Computed values

Calculations on TaNbO₅ [#11] (under uniaxial strain of -2.4% in the [010] direction) with HSE06@PBE yield a calculated smallest direct gap of 4.786 eV.

Calculations on PdPtNi [#156] with r²SCAN+rVV10 yield a mean density of states in a window of roughly ±0.2 eV centred on EF of 0.760 states/eV per atom, a ⟨vF⟩ of 4.684 10⁵ m/s, a spin polarization near EF of -57.48 % and a largest on-site spin moment of 1.094 μ_B.